{"compound": "O vacancy at the 180° domain wall on (010) in polar orthorhombic (Pca2₁) Hf0.5Zr0.5O2", "system": "with the tetragonal pattern reversed and the polar layers in register, which is locally Pbca, cations ordered in planes that alternate along c, charge +2, defect at (0.25, 0.75, 0.25) of the non-polar parent's cell, 3-fold O site, one defect per 53 Å² of wall", "method": "LDA on r2SCAN+rVV10 geometries", "remark": "not checked against measurements; uncorrected for its images' field, which can attract the wall", "defect-to-DW binding energy (positive means attraction) [eV]": -0.003, "magnitude of the defect energy difference between the two domains [eV]": 0.001}
{"compound": "one Ni atom on free-standing monolayer 1H-WSe2 with O in place of one Se of the upper face", "system": "where it lands from above", "method": "r2SCAN+rVV10", "remark": "this method missed its lab check", "out-of-plane position relative to the sheet centre plane [Å]": 2.37}
{"compound": "cubic SiC (3C, F-43m) with 3.12% of the carbon atoms replaced by tellurium (1.5×10²¹ cm⁻³)", "system": "periodic neutral impurities, r2SCAN lattice of the undoped host, spin-orbit coupling neglected", "method": "HSE06 on r2SCAN geometries", "remark": "this method missed its lab check; the mass is rough, as the band is strongly mixed", "electron optical effective mass [mₑ]": 0.386, "ħω_p [eV]": 3.29}
{"compound": "hydroxylated monoclinic ZrO2(-111), with 4.5 bridging OH per nm²", "system": "band of the O-H stretch of OH bonded to two Zr (6 modes per cell), 1.3 nm² cell", "method": "r2SCAN+rVV10", "average length of the bonds undergoing the stretching vibration [Å]": 0.964, "Cartesian harmonic force constant k coupling the two atoms along their bond [eV/Å²]": 48.3}
{"compound": "bond scission of adsorbed CH3NH that gives CH3N* and H* on molybdenum (110)", "method": "rev-vdW-DF2", "remark": "not checked against measurements", "reaction energy with each species adsorbed separately [eV]": -1.03}
{"compound": "Mo + Re system (two neutral atoms in free space)", "system": "most stable electronic state found, E = 0 for the dissociated atoms", "method": "scalar-relativistic MP2", "remark": "not checked against measurements; lacks spin-orbit coupling, which matters here", "pair interaction energy at an interatomic distance of 1.1 Å [eV]": 128.3, "pair interaction energy at an interatomic distance of 1.2 Å [eV]": 74.08, "pair interaction energy at an interatomic distance of 1.3 Å [eV]": 40.62, "pair interaction energy at an interatomic distance of 2 Å [eV]": -3.526}
{"compound": "bare amorphous InGaZnO4", "system": "C atom (in C4H10Al; bonded to 3 H and C; C-C 1.53 Å) of reacted AlEt3 (split into C4H10Al (on O) and C2H5 (on Ga)), coverage 0.86 per nm²", "method": "r2SCAN ΔSCF on r2SCAN+rVV10 geometries", "remark": "not checked against measurements; one small patch, and a learned potential made the glass; other products may be lower", "ΔBE(C 1s) vs. C bonded to 3 H and C in AlEt3(g) [eV]": -0.71, "initial-state part of the C 1s shift (relative to C bonded to 3 H and C in gaseous AlEt3) [eV]": 0.56, "final-state (screening) part of the C 1s shift (relative to C bonded to 3 H and C in gaseous AlEt3) [eV]": -1.27}
{"compound": "Yb-doped polar orthorhombic ZrO2 (Pca2₁) with Yb on 6.25% of cation sites and charge-compensating vacancies on 1.56% of O sites", "system": "no applied stress, Zr30Yb2O63 quasirandom supercell (one configuration), homogeneous reversal via polar-spacer layer interchange", "method": "r2SCAN+rVV10", "remark": "this method missed its lab check; real films switch at far lower fields", "homogeneous-switching coercive field from the path's steepest slope, forward [MV/cm]": 7.4, "backward intrinsic coercive field (maximum-slope estimate from the switching path) [MV/cm]": 6.3}
{"compound": "the gas-phase dissociative ionization e⁻ + SbHF → SbF + H⁺ + 2 e⁻", "method": "r2SCAN-D4//ωB97X-D3(BJ)", "remark": "not checked against measurements", "0 K thermochemical threshold energy [eV]": 16.14}
{"compound": "CC(O)CHCO(ads) on Ru(10-11)", "method": "rev-vdW-DF2", "remark": "this method missed its lab check", "E_f [CH4(g)/H2O(g)/H2(g) reference] [eV]": 3.97}
{"compound": "β-Ga2O3", "system": "phosphorus dopant on a gallium site (P_Ga), ground-state structure at each charge state q", "method": "r2SCAN", "remark": "not checked against measurements", "charge-state +2 relaxation volume, Fermi level pinned to the valence band edge [Å3]": -2.5, "relaxation volume in charge state +2 with the Fermi level at the conduction band minimum [Å3]": 11.9, "∂E^f/∂ε_biax, (001) plane, tensile ε > 0, q = +2, E_F = VBM [meV/%]": 33, "dE_f/dε (uniaxial stress ∥ [100], tensile ε > 0, q = +2, E_F = E_VBM) [meV/%]": -12}
{"compound": "Mo substituting for Ta in amorphous TaB2", "system": "average over sites", "method": "RPBE on r2SCAN geometries", "remark": "not checked against measurements; a learned potential made the glass", "site-substitution energy against elemental bulk Mo and Ta [eV]": 0.66}
{"compound": "the gas-phase dissociation ZrF4(OMe2) → ZrF4 + Me2O", "method": "B2GP-PLYP-D3(BJ)//ωB97X-D3(BJ)", "remark": "not checked against measurements", "bond dissociation energy D_0 [eV]": 0.93}
{"compound": "metathesis reaction NbI5 + AlH(CH3)2 → NbHI4 + Al(CH3)2I in the gas phase", "method": "ωB97X-D3(BJ)", "relative entropy ΔS of the singlet TS in step 2 of 2 at 298 K and 1 bar (separated reactants as zero) [J/(mol K)]": -194.6, "ΔZPE‡ relative to separated reactants (singlet path, step 2 of 2) [kJ/mol]": 10.8}
{"compound": "D022 TaNi3", "space_group": "I4/mmm", "system": "(110) surface orientation, in-plane transport direction orthogonal to [1-11], no grain boundaries, purely diffuse surface scattering", "method": "r2SCAN + a Boltzmann size-effect model", "remark": "not checked against measurements; its bulk resistivity comes from a calculation that missed its lab check", "295 K resistivity of a 5 nm-thick film [μΩ cm]": 25.6, "295 K resistivity of a 10 nm-thick film [μΩ cm]": 18.0, "295 K resistivity of a 20 nm-thick film [μΩ cm]": 13.7}
{"compound": "SiO2 layer on the (110) surface of silicon", "system": "O atom (bonded to 2 Si at 1.63 to 1.64 Å with an angle of 125°; 2.5 Å from the defect's centre; 1.1 Å into the amorphous SiO2 from the interface) at interstitial H (charge +1; 1.4 Å into the Si from the interface) in a stack", "method": "HSE06", "remark": "one small model of the interface", "ground-state IAO charge of O [e]": -0.89}
{"compound": "the reaction SiClOCH(CH2N(CH3)2)(CH3)* → dmap* + SiCl* on Ni-terminated δ-Ni2Si(100) (axes b < a < c)", "system": "dmap: 1-dimethylamino-2-propoxide", "method": "rev-vdW-DF2", "remark": "the barrier may be far too high, as the path may not begin at the reactant's lowest pose", "breaking O-Si bond distance at the TS [Å]": 2.62, "ν‡ (magnitude of the imaginary frequency, fixed slab) [cm⁻¹]": 50, "Bader charge on the adsorbate in the transition state (net) [e]": -0.39, "ΔZPE‡ (forward) [eV]": -0.01}
{"compound": "P21/c ZrO2 with 6.25% of the cations replaced by Si", "system": "epitaxially strained to the (001) plane of the polar phase at +1% biaxial strain, in its own lowest-energy orientation, single Zr30Si2O64 SQS", "method": "r2SCAN+rVV10", "mean Z* of Si [e]": 3.89, "mean Z* of Zr [e]": 5.28, "mean Z* of O [e]": -2.60}
{"compound": "w-AlN:Sc with Sc at 41.7% of cation sites, located in every other (0001) cation plane", "system": "unstrained Al28Sc20N48 supercell", "method": "LDA", "piezoelectrically stiffened longitudinal sound velocity along the c axis [km s⁻¹]": 8.31}
{"compound": "the reaction Ti(CH3CH(CH3)O)2(NH)* + H* → Ti(CH3CH(CH3)O)(NH)* + CH3CH(CH3)OH* on N/Ti-terminated TiN(100)", "method": "harmonic transition-state theory on RPBE//rev-vdW-DF2", "remark": "the saddle is only one stage's, and another may be higher; a lower minimum than the products' lies just after the saddle; DFT didn't follow the whole path", "log10 k_b (s⁻¹ per site, unit coverages) at 300 °C": 9.5}
{"compound": "substitutional C at the Se site in a freestanding 2H-WSe2 monolayer under a tensile biaxial strain of 2%", "method": "r2SCAN+rVV10", "remark": "a lower bound, as the guest's own compounds aren't counted; not checked against measurements", "formation energy in the neutral charge state in the W-rich limit, with C referenced to graphite [eV]": 2.39, "formation energy in the neutral charge state in the Se-rich limit, with C referenced to graphite [eV]": 3.19}
{"compound": "Ce-alloyed polar Pca2₁ Hf0.25Zr0.75O2 with Ce on 6.25% of cation sites", "system": "σ = 0, Zr23Hf7Ce2O64 SQS (one configuration), homogeneous P reversal through Pbcm, O anions traversing the metal planes", "method": "r2SCAN+rVV10", "V_TS per cation [Å3]": 33.35, "theoretical band-gap energy (at the transition state) [eV]": 2.43}
{"compound": "β-Si3N4", "space_group": "P63/m", "system": "As on Si's site, net spin 0 μB at charge -1 and 1 μB at charge -2", "method": "DD-r2SCAN", "remark": "it has rearranged away from the named sites; one charge is never the lowest (negative U); such values missed their lab check", "Franck–Condon relaxation energy in charge state -1 after a vertical transition from charge state -2 [eV]": 1.87, "electron–phonon coupling strength (Huang–Rhys factor) in charge state -1, from the geometry of charge state -2": 36, "effective phonon frequency ħΩ for charge state -1 in the -1/-2 configuration coordinate diagram [meV]": 49, "Franck–Condon relaxation energy in charge state -2 after a vertical transition from charge state -1 [eV]": 1.54, "electron–phonon coupling strength (Huang–Rhys factor) in charge state -2, from the geometry of charge state -1": 48, "effective phonon frequency ħΩ for charge state -2 in the -1/-2 configuration coordinate diagram [meV]": 29}
{"compound": "B20 PtAl", "system": "(001) surface orientation, in-plane transport direction orthogonal to [100], no grain boundaries, purely diffuse surface scattering", "method": "r2SCAN + a Boltzmann size-effect model", "remark": "not checked against measurements; its bulk resistivity comes from a calculation that missed its lab check; leaves out conduction by topological surface states", "295 K resistivity of a square nanowire, 5 nm × 5 nm cross-section [μΩ cm]": 97.6, "295 K resistivity of a square nanowire, 10 nm × 10 nm cross-section [μΩ cm]": 62.1, "295 K resistivity of a square nanowire, 20 nm × 20 nm cross-section [μΩ cm]": 42.8}